DFT results

amorphous indium gallium oxide with an atomic In:Ga ratio of 2:1, In atom (bonded to 5 O at 2.05 to 2.27 Å), pristine structure from quench run 8; LAK on r2SCAN geometries (remark: such values missed their lab check, which had only other elements; a learned potential made the glass); quadrupole coupling C_Q of ¹¹⁵In: -185 MHz